When Ta8Nb2MoW [I4/mmm] is calculated with r²SCAN-L (remark: doubtful: it includes the strain energy of another functional's geometry), the ΔH_mix relative to Ta4NbW (P4/mmm) and Ta4NbMo (P4/mmm) is 0.664 meV per atom.